Calculated properties

According to HSE06 ΔSCF on r²SCAN geometries, the Cl–Cl complex (ClO–ClO) in cuprite (Cu₂O) (charge -2, atom: Cl with 6 Cu at 2.35 to 2.88 Å and 1 O at 2.86 Å, part of the defect) (remark: such values missed their lab check, which had only other elements) has a Cl 2p binding energy minus that of chlorine substituting for oxygen in charge state +1 of -4.79 eV.